Computed values

tetragonal NaLi2CrO4 (I-42m), at 10 GPa by WC → density of states within about 0.2 eV of the Fermi level 0.466 states/eV per atom, spin polarisation near the Fermi level 100 %, largest spin moment on one atom 0.917 μB
tetragonal Ba2IrO4 (I4/mmm), +2% biaxial strain in the (001) plane, other dimensions held by r²SCAN → density of states within about 0.2 eV of the Fermi level 0.559 states/eV per atom, energy relative to the unstrained cell 12.48 meV/atom, mean in-plane stress, positive in tension 6.039 GPa
cubic Pd7Ag (Fm-3m) by LAK → density of states within about 0.2 eV of the Fermi level 1.485 states/eV per atom
tetragonal CaLaRu4Ge4 (P4/mmm) by r²SCAN → density of states within about 0.2 eV of the Fermi level 0.450 states/eV per atom
orthorhombic V5Tl (Cmmm) by HSE → density of states within about 0.2 eV of the Fermi level 0.475 states/eV per atom, shear modulus (Hill average) 84.85 GPa, Young's modulus (Hill average) 219.6 GPa, Poisson's ratio (Hill average) 0.294, longitudinal speed of sound in a polycrystal 5.750 km/s, transverse speed of sound in a polycrystal 3.107 km/s
orthorhombic Ru3Co3Ni2 (Immm), on the lattice of Fe3Co3Ni2 by HSE → density of states within about 0.2 eV of the Fermi level 0.356 states/eV per atom, spin polarisation near the Fermi level -39.34 %, largest spin moment on one atom 2.343 μB
cubic BaSrSnBiO6 (F-43m) by HSE → density of states within about 0.2 eV of the Fermi level 0.095 states/eV per atom
Ir3Ge (Fm-3m) by LDA → density of states within about 0.2 eV of the Fermi level 1.452 states/eV per atom, mean Fermi velocity 2.448 10⁵ m/s
Mn7Ge (Fm-3m) by LDA (VWN) → density of states within about 0.2 eV of the Fermi level 1.896 states/eV per atom, spin polarisation near the Fermi level 4.12 %, largest spin moment on one atom 3.022 μB
tetragonal HfPd5Al4 (P4/mmm) by rev-vdW-DF2 → density of states within about 0.2 eV of the Fermi level 0.502 states/eV per atom
Ta7Ni (I4/mmm) by BEEF-vdW → density of states within about 0.2 eV of the Fermi level 0.777 states/eV per atom
cubic V6PdGa (Pm-3), on the lattice of Cr6PdGa by AM05 → density of states within about 0.2 eV of the Fermi level 1.611 states/eV per atom
orthorhombic Y3ZrAs4 (Cmmm) by GGA-PBEsol → density of states within about 0.2 eV of the Fermi level 0.245 states/eV per atom, shear modulus (Hill average) 61.00 GPa, Young's modulus (Hill average) 150.4 GPa, Poisson's ratio (Hill average) 0.233, longitudinal speed of sound in a polycrystal 5.376 km/s, transverse speed of sound in a polycrystal 3.172 km/s
orthorhombic MgRuAl (Amm2) by HISS → density of states within about 0.2 eV of the Fermi level 0.268 states/eV per atom
orthorhombic IrCuN4 (Cmmm) by HSE → density of states within about 0.2 eV of the Fermi level 0.417 states/eV per atom
rhombohedral LiSc4Ir2 (R-3m) by GGA-PBEsol → density of states within about 0.2 eV of the Fermi level 0.880 states/eV per atom, shear modulus (Hill average) 29.56 GPa, Young's modulus (Hill average) 81.20 GPa, elastic constant C11 142.1 GPa, elastic constant C12 85.87 GPa, elastic constant C13 91.04 GPa
V2GaC MAX phase, +1% biaxial strain in the (0001) plane by rev-vdW-DF2 → density of states within about 0.2 eV of the Fermi level 0.583 states/eV per atom
tetragonal Nb3Au (P4/nmm) by MGGAC → density of states within about 0.2 eV of the Fermi level 0.832 states/eV per atom
orthorhombic CrAg5 (Cmmm) by MS-PBEl → density of states within about 0.2 eV of the Fermi level 0.305 states/eV per atom, spin polarisation near the Fermi level -10.00 %, largest spin moment on one atom 3.947 μB
tetragonal Ta3Ir2 (P4/mmm) by SOGGA11 → density of states within about 0.2 eV of the Fermi level 0.852 states/eV per atom
tetragonal RuCu3Al4 (P4/mmm) by BLYP → density of states within about 0.2 eV of the Fermi level 0.353 states/eV per atom
tetragonal Ni3Au2Zn3 (P-4m2) by LDA+SOC → density of states within about 0.2 eV of the Fermi level 0.423 states/eV per atom
monoclinic Ni3Cu7 (C2/m) by SOGGA11 → density of states within about 0.2 eV of the Fermi level 0.616 states/eV per atom
AuAg6 (R-3m), at 7.5 GPa by WC → density of states within about 0.2 eV of the Fermi level 0.271 states/eV per atom